r²SCAN+rVV10 run on Al2SiO5 with an amorphous structure, reaction Si-O + H2 → Si-H + H-O of one molecule with one Si-O bond, pre-reaction complex at a representative 1.61 Å Si–O bond, attacked Si coordinated by 4 O, leaving O by 2 Si at 144° to that bond (remark: a learned potential made the glass) finished: Bader atomic charge Q of the attacked silicon centre = 3.25 e, Bader charge on the leaving O atom = -1.64 e, Bader charge on the attacking H atom of the molecule = 0.00 e, transferred-H Bader charge = 0.00 e
r²SCAN ΔSCF on r²SCAN+rVV10 geometries run on NH2/NH-terminated β-Si3N4(0001) with 6.0 NH2 nm⁻² and 6.0 NH nm⁻², C atom (in a molecule with no bond to the surface; bonded to 2 H and 2 C; one of 2 alike) of intact adsorbed Ru(EtCp)2, θ = 0.67 nm⁻² (remark: its lab check passed, but had no case like this) finished: C 1s binding energy (referenced to the vacuum level of the adsorbate-free surface, calibrated to one measured line) = 289.40 eV